| Compound | System | Method | Remark | Result |
|---|---|---|---|---|
| hydroxylated monoclinic ZrO2(-111) with 4.5 bridging OH nm⁻² | reaction O-H* + Mo(NtBu)2(NMe2)2 → O-Mo(NtBu)2(NMe2)* + HNMe2 (Mo(NtBu)2(NMe2)2 = bis(tert-butylimido)bis(dimethylamido)molybdenum), simulation cell cross-section 1.33 nm² | r2SCAN+rVV10 | this method missed its lab check on barriers; a lower path may exist; includes a rearrangement of the surface | activation barrier (from the adsorbed state) 0.65 eV |
| bare W(110) | reaction Mo(C6H6)2 → Mo(C6H6)* + C6H6* at a full inhibitor layer of acetic acid (bound by AcOH → C2H3O2* + ½ H2; 7.4 per nm²), 1.48 nm² cell | rev-vdW-DF2//r2SCAN+rVV10 | not checked against measurements; a surface atom is drawn up, over an unknown barrier; from a constrained structure, not a true saddle; includes a rearrangement of the surface; its electronic state is in doubt; the inhibitors move aside, over an unknown barrier | activation barrier (from the adsorbed state) 9.62 eV |
| Si(100) (2×1) reconstructed surface with every dimer atom capped by one Cl | reaction HfCl4 → HfCl4 (which only trades Cl with the surface, and is left with no bond to it), simulation cell cross-section 1.18 nm² | ωB97M-V//r2SCAN+rVV10 | r2SCAN+rVV10 missed its lab check on barriers | activation barrier (from the adsorbed state) 0.82 eV; transition-state energy (relative to the separated reactants) 0.43 eV |
| methylated amorphous SiO2 with 2.8 Si-CH3/nm² and 1.4 OH/nm² (model of SiOCH) | reaction butanal → C4H8O(CH3)* (in which the surface's Si-C bond parts, with what it took from the surface in brackets), simulation cell cross-section 1.45 nm² | optB88-vdW//r2SCAN+rVV10 | r2SCAN+rVV10 missed its lab check on barriers; one patch of a glass that a learned potential made; the slab may have a lower form | activation barrier (from the adsorbed state) 2.83 eV; transition-state energy (relative to the separated reactants) 1.82 eV |
| β-Si3N4(0001) with 6.0 NH2 and 6.0 NH per nm² | etch step (*N)2(*NH)Zr(NH2) + HF(g) → (*N)2(*NH)ZrF + NH3(g) (HF replacing NH2; Zr in place of the reacting Si atom; the site also has a dative bond to *NH), 1.50 nm² cell | r2SCAN+rVV10 | this method missed its lab check on barriers; a barrierless path may exist; a higher saddle may lie on the way; the saddle covers only a later part of the step; the saddle may be that of another motion | activation barrier (from the start of the path) 0.30 eV; transition-state energy (relative to the separated reactants) -1.71 eV; overall barrier (largest rise from any state to a later one, desorption included) 0.59 eV |
| amorphous TiO2 with 4.1 OH per 100 Å² of surface | reaction Ru(tmm)(CO)3 → Ru(tmm)(CO)2* + CO (Ru(tmm)(CO)3 = tricarbonyl(trimethylenemethane)ruthenium), simulation cell cross-section 1.46 nm² | HSE06-D3(BJ)//r2SCAN+rVV10 | r2SCAN+rVV10 missed its lab check on barriers; a lower path may exist; one patch of a glass that a learned potential made | activation barrier (from the adsorbed state) 1.83 eV; transition-state energy (relative to the separated reactants) 0.80 eV |
| clean AlAs(110) surface | reaction Al(CH3)3(g) → Al(CH3)2* + CH3* (dissociative adsorption; Al(CH3)2 goes to the As atom and CH3 to the Al atom) at two bonded surface atoms (bare Al and bare As), periodic surface cell, 1.36 nm² | r2SCAN+rVV10 | this method missed its lab check on barriers | activation barrier (from the adsorbed state) 0.36 eV; transition-state energy (relative to the separated reactants) -1.32 eV; reverse barrier 0.26 eV; overall barrier (largest rise from any state to a later one) 0.36 eV |
| amorphous Al2O3 with 7.2 OH per 100 Å² of surface | reaction acetone → C3H5O* + H* (as an enolate), simulation cell cross-section 1.11 nm² | r2SCAN+rVV10 | this method missed its lab check on barriers; a lower path may exist; includes a surface proton's move; one patch of a glass that a learned potential made; other bonds change too; the slab has a lower form | activation barrier (from the adsorbed state) 1.13 eV |
| hydroxylated (0001) face of hexagonal La2O3 at an areal OH density of 10.0 nm⁻² | reaction OH* + aniline → NHPh* + H2O, simulation cell cross-section 1.20 nm² | optB88-vdW//r2SCAN+rVV10 | r2SCAN+rVV10 missed its lab check on barriers; includes a rearrangement of the surface; the slab has a lower form; the surface has many forms, and lower ones may exist | activation barrier (from the adsorbed state) 0.40 eV |
| amorphous Si2N2O (1.7 NH2/nm², 3.4 OH/nm², 3.4 NH/nm²) | reaction N-H* + SiMe3(NMe2) → N-SiMe3* + HNMe2 (SiMe3(NMe2) = (dimethylamino)trimethylsilane), simulation cell cross-section 1.18 nm² | r2SCAN+rVV10 | this method missed its lab check on barriers; its edge-sharing tetrahedra may be unusually reactive; one patch of a glass that a learned potential made; the slab has a lower form | activation barrier (from the adsorbed state) 1.19 eV; transition-state energy (relative to the separated reactants) 0.38 eV |
| amorphous HfO2 with 6.7 OH per 100 Å² of surface | reaction O-H* + HfCp2Cl2 → O-Hf(C5H5)Cl2* + CpH (HfCp2Cl2 = dichlorobis(cyclopentadienyl)hafnium), simulation cell cross-section 1.19 nm² | optB88-vdW//r2SCAN+rVV10 | r2SCAN+rVV10 missed its lab check on barriers; one patch of a glass that a learned potential made | activation barrier (from the adsorbed state) 0.77 eV; transition-state energy (relative to the separated reactants) -0.73 eV |
| bare wurtzite ZnO(10-10) | reaction MoO2Cl* → MoO2* + Cl* (further dissociation; following MoO2Cl2 → MoO2Cl* + Cl*; the grafted Mo is bonded to two O of the surface), 1.34 nm² cell | r2SCAN+rVV10 | not checked against measurements | activation barrier 0.48 eV; reverse barrier 0.17 eV |